First-principles data

formula; symmetry; case; method; remark; result
(001)-oriented ZnInGaTeSe3 surface; P1; top layer a half-occupied layer of Te, then Ga, from the bulk band edges; r2SCAN+rVV10; -; electron affinity 4.33 eV
CdZnTe2; R3m; Zn-site vacancy (VZn), growth conditions giving the lowest defect formation energy; r2SCAN+rVV10 with HSE06 band edges; further charges may be stable; "formation energy E_f of the defect with charge 0 for a Fermi level at the top of the valence band 1.94 eV; formation energy E_f of the defect with charge -2 for a Fermi level at the top of the valence band 2.31 eV"
C6H7NO2S; Pc; F at the O position (FO), 2a site (0.65, 0.28, 0.61), in equilibrium with the host's decomposition products; r2SCAN+rVV10 with HSE06 band edges; -; "formation energy E_f of the defect with charge +1 for a Fermi level at the top of the valence band 0.30 eV; formation energy E_f of the defect with charge 0 for a Fermi level at the top of the valence band 2.66 eV; formation energy E_f of the defect with charge -1 for a Fermi level at the top of the valence band 4.35 eV"
Ca(OH)2; P-3m1; -; r2SCAN+rVV10; -; "monolayer strain on release from the crystal 0.3 %; interlayer d-spacing of the bulk 4.76 Å; shortest interlayer contact 2.13 Å"